According to r2SCAN+rVV10, C$_{2}$H$_{5}$N$_{4}$O$_{3}$PZn (C2/c) has an elastic constant (C44) of 9.0 GPa, an elastic constant (C55) of 11.5 GPa, an elastic constant (C66) of 3.5 GPa, an elastic constant (C15) of -5.2 GPa, an elastic constant (C25) of -15.1 GPa and an elastic constant (C35) of -10.2 GPa.